First-principles data

| Compound | Symmetry | System | Functional | Result |
|---|---|---|---|---|
| VFe4Co | P4/mmm, tetragonal | - | r2SCAN meta-GGA | magnetization M 1.7 μB/atom |
| BiAs | R3m | (11-20) surface | r2SCAN+D4 | surface formation energy 0.7 J/m2 |
| Sc2TiRe3 | R-3m, rhombohedral | neutral V(Ti), μ_Ti at the Ti-rich limit | r2SCAN meta-GGA | formation enthalpy 2.9 eV |
| Cd4MnTeSe4 | I-4, tetragonal | - | r2SCAN+rVV10 | magnetization M 0.0 μB/atom |